a shorted capacitor of polar (Pca21) Hf0.5Zr0.5O2 (001) between IrAl(110) electrodes, 8 cation planes thick, ordered alloy, CsCl-type IrAl strained to fit the film, abrupt single-domain model, polarization counted from cubic fluorite, polarized from bottom to top, with one O moved from the film's outermost layer into the electrode at the top interface, one per 79 Å², neutral cell, planes counted from the interface that the polarization points away from by r²SCAN+rVV10 (remark: not checked against measurements; an electrode reconstructed; the defect may be spread over several sites) → average Bader charge of the cations in cation plane 1 2.54 e, average Bader charge of the cations in cation plane 2 2.67 e, average Bader charge of the cations in cation plane 3 2.67 e, average Bader charge of the cations in cation plane 4 2.67 e, average Bader charge of the cations in cation plane 5 2.67 e, average Bader charge of the cations in cation plane 6 2.67 e
short-circuited capacitor of tetragonal P4mm PbTiO$_3$(001) with VN(001) electrodes, 16 cation planes thick, ending in TiO2 below and PbO above, rock-salt VN strained to fit the film, abrupt single-domain model, polarized toward the top interface, planes counted from the interface that the polarization points away from by r²SCAN+rVV10 (remark: not checked against measurements; the electrode is strained by up to 5.3%) → average Bader charge of the cations in cation plane 1 2.26 e, average Bader charge of the cations in cation plane 2 1.43 e, average Bader charge of the cations in cation plane 3 2.29 e, average Bader charge of the cations in cation plane 4 1.43 e, average Bader charge of the cations in cation plane 5 2.29 e, average Bader charge of the cations in cation plane 6 1.43 e